Computed values

According to DD-PBE0, H interstitial in amorphous Ga-Zn-O (Ga:Zn = 1:5) (S6 (150-atom structural model)) (remark: a learned potential made the glass; not checked against measurements; corrected for the glass's own relaxation) has a (+1/-1) transition level below the conduction band minimum (most stable site for each charge state, hydride only for charge -1) of -0.39 eV and a thermodynamic (+1/-1) level measured downwards from the conduction band minimum, with the site optimized separately for each charge state of -0.31 eV.